Computed values

When a surface Hf atom (bonded to 5 O, and to F of the adsorbate; 1.7 Å below the adsorbate-free surface's top heavy atom) beside reacted HF (split into F (on Hf) and H (on O)) on bare amorphous HfO2 (coverage 0.84 per nm²) is calculated with r2SCAN+rVV10 (remark: one small patch, and a learned potential made the glass; other products may be lower), the shortest Hf-O bond distance is 2.06 angstrom, the length of the longest hafnium–oxygen bond is 2.24 angstrom and the substrate–adsorbate bond distance d(Hf–F) is 1.91 angstrom.